Computed values

r²SCAN+D3 run on glassy gallium-germanium-selenium (12 at.% Ga, 11 at.% Ge and 77 at.% Se) (remark: a learned potential made the glass) finished: ΔE_f = -0.203 eV/atom
DFT-r2SCAN run on amorphous Si71Al22Ti7 oxynitride with 14% N (remark: a learned potential made the glass) finished: ΔE_f = -2.639 eV/atom
DFT-r2SCAN run on amorphous Si56Mg35Ti9 oxide (remark: a learned potential made the glass) finished: ΔE_f = -2.933 eV/atom
DFT-r2SCAN run on glassy Sr-Si-Al-O (cation ratio Sr:Si:Al = 41:38:21) (remark: a learned potential made the glass) finished: ΔE_f = -3.166 eV/atom